Formula, Space group, Case, experimental value, Functional, Result
cadmium cyanamide, "R-3m, rhombohedral", -, -, Boltzmann equation in r2SCAN, "lattice thermal conductivity (κxx + κyy + κzz)/3 at room temperature (r2SCAN, BTE) 6.43 W/(m K)"
Li2ZnMo2N4, "P6_3mc, hexagonal", temperature: 300, -, Boltzmann equation in r2SCAN, "lattice thermal conductivity (κxx + κyy + κzz)/3 at room temperature (r2SCAN, BTE) 14.45 W/(m K); r2SCAN phonon thermal conductivity κph in the direction of poorest heat conduction at room temperature 1.70 W/(m K); ratio of the largest to the smallest principal lattice thermal conductivity at room temperature calculated with r2SCAN 12.3; mean phonon Γ/ω (r2SCAN, 300 K) 0.9 %; coherence fraction κC/(κP + κC) at room temperature from r2SCAN BTE calculations 2 %"
KIrS2, "R-3m, rhombohedral", temperature: 300, -, Boltzmann equation in r2SCAN, "lattice thermal conductivity (κxx + κyy + κzz)/3 at room temperature (r2SCAN, BTE) 13.81 W/(m K)"
MgAl2As2Se2S2, P-3m1, temperature: 300, -, Boltzmann equation in r2SCAN+rVV10, "lattice thermal conductivity (κxx + κyy + κzz)/3 at room temperature (r2SCAN, BTE) 17.30 W/(m K); lowest directional κL at room temperature (r2SCAN, phonon BTE) 0.82 W/(m K); κ_lat anisotropy (most conductive over least conductive direction) at room temperature in r2SCAN with a dispersion correction 31.0; mean phonon Γ/ω (r2SCAN+vdW, 300 K) 0.8 %; coherence fraction κC/(κP + κC) at room temperature from r2SCAN BTE calculations 1 %"
scandium aluminate perovskite, -, "temperature: 300, grain: 20", -, Boltzmann equation in r2SCAN, "lattice thermal conductivity (κxx + κyy + κzz)/3 at room temperature (r2SCAN, BTE) 12.09 W/(m K); lowest directional κL at room temperature (r2SCAN, phonon BTE) 11.29 W/(m K); ratio of largest to smallest principal lattice thermal conductivity at room temperature from the phonon Boltzmann equation at the r²SCAN level 1.17; mean ratio of phonon line width to phonon frequency at room temperature (DFT-BTE, r2SCAN) 1.2 %; coherence fraction κC/(κP + κC) at room temperature from r2SCAN BTE calculations 5 %; lattice contribution to the thermal conductivity κ_lat (300 K, 20 nm grains, r2SCAN) 5.2 W/(m K)"
lead magnesium tungstate, "Pmn2_1, orthorhombic", temperature: 300, -, Boltzmann equation in r2SCAN, "lattice thermal conductivity (κxx + κyy + κzz)/3 at room temperature (r2SCAN, BTE) 1.31 W/(m K)"
KLiZnO2, "Pnma, orthorhombic", temperature: 300, -, Boltzmann equation in r2SCAN, "lattice thermal conductivity (κxx + κyy + κzz)/3 at room temperature (r2SCAN, BTE) 2.48 W/(m K); lowest directional κL at room temperature (r2SCAN, phonon BTE) 1.20 W/(m K); ratio of largest to smallest principal lattice thermal conductivity at room temperature from the phonon Boltzmann equation at the r²SCAN level 3.37; mean phonon Γ/ω (r2SCAN, 300 K) 3.9 %; proportion of the phonon thermal conductivity due to interband tunnelling at room temperature in r2SCAN 17 %"
Sr3Co(CN)3, P63/m, temperature: 300, -, Boltzmann equation in r2SCAN, "lattice thermal conductivity (κxx + κyy + κzz)/3 at room temperature (r2SCAN, BTE) 2.29 W/(m K)"
orthorhombic calcium bromide, -, temperature: 300, -, Boltzmann equation in r2SCAN+rVV10, "lattice thermal conductivity (κxx + κyy + κzz)/3 at room temperature (r2SCAN, BTE) 1.58 W/(m K)"
spinel MgRh2O4, -, "temperature: 300, grain: 20", -, Boltzmann equation in r2SCAN, "lattice thermal conductivity (κxx + κyy + κzz)/3 at room temperature (r2SCAN, BTE) 55.90 W/(m K); lowest directional κL at room temperature (r2SCAN, phonon BTE) 55.90 W/(m K); ratio of largest to smallest principal lattice thermal conductivity at room temperature from the phonon Boltzmann equation at the r²SCAN level 1.00; mean ratio of phonon line width to phonon frequency at room temperature (DFT-BTE, r2SCAN) 0.5 %; coherence fraction κC/(κP + κC) at room temperature from r2SCAN BTE calculations 1 %; lattice contribution to the thermal conductivity κ_lat (300 K, 20 nm grains, r2SCAN) 8.2 W/(m K)"
La3AgSiSe7, "P6_3, hexagonal", temperature: 300, -, Boltzmann equation in r2SCAN+rVV10, "lattice thermal conductivity (κxx + κyy + κzz)/3 at room temperature (r2SCAN, BTE) 1.69 W/(m K); lowest directional κL at room temperature (r2SCAN, phonon BTE) 1.33 W/(m K); ratio of largest to smallest principal lattice thermal conductivity at room temperature from the phonon Boltzmann equation at the r²SCAN level 1.82; mean phonon Γ/ω (r2SCAN+vdW, 300 K) 1.4 %; wave-like tunneling fraction of the lattice thermal conductivity at room temperature from r2SCAN with van der Waals corrections 11 %"
MgNiF6, "R-3, rhombohedral", -, -, Boltzmann equation in r2SCAN+U, "lattice thermal conductivity (κxx + κyy + κzz)/3 at room temperature (r2SCAN, BTE) 10.48 W/(m K)"
Sc2GaO3(BO3), C2/m, temperature: 300, -, Boltzmann equation in r2SCAN, "lattice thermal conductivity (κxx + κyy + κzz)/3 at room temperature (r2SCAN, BTE) 8.18 W/(m K)"
palladium selenite, "P2_1/m, monoclinic", -, -, Boltzmann equation in r2SCAN+rVV10, "lattice thermal conductivity (κxx + κyy + κzz)/3 at room temperature (r2SCAN, BTE) 8.42 W/(m K); lowest directional κL at room temperature (r2SCAN, phonon BTE) 3.30 W/(m K); coherence fraction κC/(κP + κC) at room temperature from r2SCAN BTE calculations 1 %"
BiSbO3, "P2_1/c, monoclinic", temperature: 300, -, Boltzmann equation in r2SCAN, "lattice thermal conductivity (κxx + κyy + κzz)/3 at room temperature (r2SCAN, BTE) 1.43 W/(m K)"
cobalt diphosphide, "P2_1/c, monoclinic", temperature: 300, -, Boltzmann equation in r2SCAN, "lattice thermal conductivity (κxx + κyy + κzz)/3 at room temperature (r2SCAN, BTE) 57.19 W/(m K); coherence fraction κC/(κP + κC) at room temperature from r2SCAN BTE calculations 0.0 %"
Ca2VN3, "C2/c, monoclinic", "temperature: 300, grain: 20", -, Boltzmann equation in r2SCAN, "lattice thermal conductivity (κxx + κyy + κzz)/3 at room temperature (r2SCAN, BTE) 3.48 W/(m K); lowest directional κL at room temperature (r2SCAN, phonon BTE) 3.35 W/(m K); ratio of largest to smallest principal lattice thermal conductivity at room temperature from the phonon Boltzmann equation at the r²SCAN level 1.08; mean ratio of phonon line width to phonon frequency at room temperature (DFT-BTE, r2SCAN) 2.2 %; coherence fraction κC/(κP + κC) at room temperature from r2SCAN BTE calculations 17 %; lattice contribution to the thermal conductivity κ_lat (300 K, 20 nm grains, r2SCAN) 2.1 W/(m K)"
LaLuO2Te, "P4/nmm, tetragonal", temperature: 300, -, Boltzmann equation in r2SCAN+rVV10, "lattice thermal conductivity (κxx + κyy + κzz)/3 at room temperature (r2SCAN, BTE) 4.60 W/(m K)"
KNaBe2Sb2, "P-6m2, hexagonal", "temperature: 300, grain: 50", -, Boltzmann equation in r2SCAN, "lattice thermal conductivity (κxx + κyy + κzz)/3 at room temperature (r2SCAN, BTE) 5.54 W/(m K); lowest directional κL at room temperature (r2SCAN, phonon BTE) 1.05 W/(m K); ratio of largest to smallest principal lattice thermal conductivity at room temperature from the phonon Boltzmann equation at the r²SCAN level 7.38; mean ratio of phonon line width to phonon frequency at room temperature (DFT-BTE, r2SCAN) 2.2 %; coherence fraction κC/(κP + κC) at room temperature from r2SCAN BTE calculations 1 %; lattice contribution to the thermal conductivity κ_lat (300 K, 50 nm grains, r2SCAN) 3.2 W/(m K)"
PbAs2O6, "P-31m, trigonal", temperature: 300, -, Boltzmann equation in r2SCAN, "lattice thermal conductivity (κxx + κyy + κzz)/3 at room temperature (r2SCAN, BTE) 7.99 W/(m K)"
Cs2KLi3Sb2, "R3m, rhombohedral", temperature: 300, -, Boltzmann equation in r2SCAN, "lattice thermal conductivity (κxx + κyy + κzz)/3 at room temperature (r2SCAN, BTE) 0.59 W/(m K)"
strontium lanthanum aluminate, "I4mm, tetragonal", "temperature: 300, grain: 20", "SrLaAlO4 (I4/mmm): thermal conductivity = 6.1 W/(m K) (single crystal, Yb-doped laser crystal)", Boltzmann equation in r2SCAN, "lattice thermal conductivity (κxx + κyy + κzz)/3 at room temperature (r2SCAN, BTE) 9.20 W/(m K); lowest directional κL at room temperature (r2SCAN, phonon BTE) 7.73 W/(m K); ratio of largest to smallest principal lattice thermal conductivity at room temperature from the phonon Boltzmann equation at the r²SCAN level 1.28; mean ratio of phonon line width to phonon frequency at room temperature (DFT-BTE, r2SCAN) 2.3 %; coherence fraction κC/(κP + κC) at room temperature from r2SCAN BTE calculations 4 %; lattice contribution to the thermal conductivity κ_lat (300 K, 20 nm grains, r2SCAN) 3.8 W/(m K)"
Hg2As3Br, "C2/c, monoclinic", temperature: 300, -, Boltzmann equation in r2SCAN+rVV10, "lattice thermal conductivity (κxx + κyy + κzz)/3 at room temperature (r2SCAN, BTE) 1.16 W/(m K)"
SrNiCo2O6, "P-31m, trigonal", temperature: 300, -, Boltzmann equation in r2SCAN+U, "lattice thermal conductivity (κxx + κyy + κzz)/3 at room temperature (r2SCAN, BTE) 34.45 W/(m K)"
π-samarium borate, "C2/c, monoclinic", temperature: 300, -, Boltzmann equation in r2SCAN, "lattice thermal conductivity (κxx + κyy + κzz)/3 at room temperature (r2SCAN, BTE) 7.93 W/(m K); r2SCAN phonon thermal conductivity κph in the direction of poorest heat conduction at room temperature 7.29 W/(m K); ratio of the largest to the smallest principal lattice thermal conductivity at room temperature calculated with r2SCAN 1.2; mean phonon Γ/ω (r2SCAN, 300 K) 1.6 %; coherence fraction κC/(κP + κC) at room temperature from r2SCAN BTE calculations 4 %"
TmOI, P4/nmm, temperature: 300, -, Boltzmann equation in r2SCAN+rVV10, "lattice thermal conductivity (κxx + κyy + κzz)/3 at room temperature (r2SCAN, BTE) 6.04 W/(m K); lowest directional κL at room temperature (r2SCAN, phonon BTE) 0.66 W/(m K); κ_lat anisotropy (most conductive over least conductive direction) at room temperature in r2SCAN with a dispersion correction 13.2; mean phonon Γ/ω (r2SCAN+vdW, 300 K) 1.7 %; coherence fraction κC/(κP + κC) at room temperature from r2SCAN BTE calculations 2 %"
palladium thiophosphate, "P-3m1, trigonal", -, -, Boltzmann equation in r2SCAN+rVV10, "lattice thermal conductivity (κxx + κyy + κzz)/3 at room temperature (r2SCAN, BTE) 2.79 W/(m K)"
KTm2PS2, "P-3m1, trigonal", temperature: 300, -, Boltzmann equation in r2SCAN, "lattice thermal conductivity (κxx + κyy + κzz)/3 at room temperature (r2SCAN, BTE) 5.33 W/(m K); r2SCAN phonon thermal conductivity κph in the direction of poorest heat conduction at room temperature 2.38 W/(m K); ratio of the largest to the smallest principal lattice thermal conductivity at room temperature calculated with r2SCAN 2.9; mean phonon Γ/ω (r2SCAN, 300 K) 1.2 %; coherence fraction κC/(κP + κC) at room temperature from r2SCAN BTE calculations 2 %"
IrTeI, "P2_1/m, monoclinic", temperature: 300, -, Boltzmann equation in r2SCAN+rVV10, "lattice thermal conductivity (κxx + κyy + κzz)/3 at room temperature (r2SCAN, BTE) 9.87 W/(m K); lowest directional κL at room temperature (r2SCAN, phonon BTE) 0.86 W/(m K); ratio of largest to smallest principal lattice thermal conductivity at room temperature from the phonon Boltzmann equation at the r²SCAN level 19.59; mean ratio of phonon line width to phonon frequency at room temperature (DFT-BTE, r2SCAN) 0.6 %; coherence fraction κC/(κP + κC) at room temperature from r2SCAN BTE calculations 0.0 %"
LiTcN2, P63/mmc, temperature: 300, -, Boltzmann equation in r2SCAN, "lattice thermal conductivity (κxx + κyy + κzz)/3 at room temperature (r2SCAN, BTE) 43.45 W/(m K)"
Sr3Si2As4, "C2/c, monoclinic", -, -, Boltzmann equation in r2SCAN+rVV10, "lattice thermal conductivity (κxx + κyy + κzz)/3 at room temperature (r2SCAN, BTE) 3.64 W/(m K); lowest directional κL at room temperature (r2SCAN, phonon BTE) 3.08 W/(m K); coherence fraction κC/(κP + κC) at room temperature from r2SCAN BTE calculations 6 %; mean ratio of phonon line width to phonon frequency at room temperature (DFT-BTE, r2SCAN) 1.0 %; ratio of largest to smallest principal lattice thermal conductivity at room temperature from the phonon Boltzmann equation at the r²SCAN level 1.42; κph at room temperature including boundary scattering in 50 nm grains (r2SCAN with a dispersion correction) 2.1 W/(m K)"
PbHo2S4, "Pnma, orthorhombic", temperature: 300, -, Boltzmann equation in r2SCAN+rVV10, "lattice thermal conductivity (κxx + κyy + κzz)/3 at room temperature (r2SCAN, BTE) 0.65 W/(m K); lowest directional κL at room temperature (r2SCAN, phonon BTE) 0.42 W/(m K); ratio of largest to smallest principal lattice thermal conductivity at room temperature from the phonon Boltzmann equation at the r²SCAN level 2.60; mean phonon Γ/ω (r2SCAN+vdW, 300 K) 7.0 %; wave-like tunneling fraction of the lattice thermal conductivity at room temperature from r2SCAN with van der Waals corrections 32 %"